Crystal & Symmetry & System & Theory & Remark & Result & measured \\
\hline
HfMn3P2 & I4mm & - & HSE06 hybrid DFT & - & density of states within about 0.2 eV of the Fermi level 0.289 states/eV per atom; spin polarisation near the Fermi level -27.27 %; largest spin moment on one atom 4.131 μB & - \\
orthorhombic Cu₅Ga & #65 & +1% (001) biaxial strain & DFT (PBEsol) & - & density of states within about 0.2 eV of the Fermi level 0.325 states/eV per atom; energy relative to the unstrained cell 1.354 meV/atom; mean in-plane stress, positive in tension 1.536 GPa & - \\
orthorhombic MgTlInSnS₄ & #23 & - & AK13 & - & mean electronic relative permittivity 5.788; long-wavelength refractive index (mean over directions) 2.406 & - \\
trigonal Sn₃Ge₈Si & #156 & - & optB88-vdW & - & shear modulus (Hill average) 31.19 GPa; Young's modulus (Hill average) 77.13 GPa; elastic constant C11 92.41 GPa; elastic constant C12 33.21 GPa; elastic constant C13 18.40 GPa; elastic constant C33 114.2 GPa & - \\
trigonal Ti₂Ru₃Sn & #164 & - & DFT (PBEsol) & - & volume 14.8 Å³/atom & - \\
tetragonal TaNb₂C₂ & #127 & - & r²SCAN+SOC & - & formation energy -0.28 eV/atom & - \\
monoclinic WP₄ & #15 & - & TM & - & formation energy -0.24 eV/atom & - \\
tetragonal Rh₅Ir & #123 & - & HSE12s+SOC & - & calculated band gap 0.00 eV & - \\
MgCdO2 & R-3m & - & HSEsol & - & calculated smallest direct gap 3.317 eV & - \\
tetragonal SrAcAlO₄ & #107 & - & HSE06 hybrid DFT & - & calculated band gap 4.68 eV & - \\
CdMgZnTe3 & Cm & - & DFT (PBEsol) & - & highest zone-centre vibration of the computed cell 256.0 cm⁻¹; energy of mixing from CdZn2Te3 and CdMg2Te3 in the Imm2 structure 6.670 meV/atom & - \\
CuZn2GaS4 & I-42m & - & MN15 & - & calculated band gap 4.33 eV & - \\
monoclinic CdAsO₂Cl & #11 & - & r²SCAN+D4 & - & lowest optical phonon at the zone centre (negative if imaginary) -214.7 cm⁻¹; mean electronic relative permittivity 4.112; long-wavelength refractive index (mean over directions) 2.028 & - \\
tetragonal Ga₄AsPSb₂ & #82 & uniaxially strained by +0.5% along [100] & HSE06 hybrid DFT & - & calculated smallest direct gap 1.212 eV; energy relative to the unstrained cell 0.155 meV/atom; uniaxial stress, positive in tension 0.400 GPa & - \\
monoclinic Cd₂Sn₂P₃Sb & #5 & +3% (010) biaxial strain & HSE06 hybrid DFT & - & calculated smallest direct gap 0.521 eV & - \\
ZrGeO4 & C2/m & - & r2SCAN meta-GGA & - & formation energy -2.67 eV/atom & - \\
rhombohedral ZnAlPS & #160 & - & PET-OMAD-S (machine-learned potential) & - & formation energy -0.71 eV/atom & - \\
tetragonal MgB₂GeN₄ & #121 & uniaxially strained by -1.2% along [100] & DFT (PBEsol) & - & lowest optical phonon at the zone centre (negative if imaginary) 312.4 cm⁻¹; mean electronic relative permittivity 5.426; long-wavelength refractive index (mean over directions) 2.329 & - \\
BaAg2Ga2 & I4/mmm & - & SevenNet-l3i5 (machine-learned potential) & doubtful: it relaxed to a cell whose proportions differ from the given one's by over 8% & bulk modulus 50 GPa & - \\
tetragonal Cd₄Cl₃FAt₄ & #121 & - & HSE06+D3 & - & lowest optical phonon at the zone centre (negative if imaginary) -103.0 cm⁻¹ & - \\
trigonal NaGeAs & #156 & - & HSE06 hybrid DFT & - & calculated smallest direct gap 1.281 eV & - \\
W4MoC5 & P-6m2 & - & DFT (PBEsol) & - & density of states within about 0.2 eV of the Fermi level 0.158 states/eV per atom; shear modulus (Hill average) 289.5 GPa; Young's modulus (Hill average) 700.3 GPa; elastic constant C11 721.8 GPa; elastic constant C12 237.2 GPa; elastic constant C13 186.9 GPa & - \\
B1 gallium(III) nitride & - & uniaxially strained by +2% along [001] & r²SCAN0 & - & calculated band gap 2.78 eV & unstrained GaN (P63mc): band gap 3.3 eV (0 K, direct) \\
tetragonal MoRh & #123 & - & DFT (PBEsol) & - & bulk modulus 298 GPa & - \\